Computed values

Compound	Space group	System	Functional	Remark	Hole mass (harmonic mean over directions) [m_e]
Ga$_7$AlTe$_2$Se$_6$	P3m1, #156	+2% axial strain in the [1$\bar{1}$00] direction	GLLB-SC	-	0.343
C5H5NO3S	P21/c	at 4 GPa	vdW-DF-C09	doubtful	6.914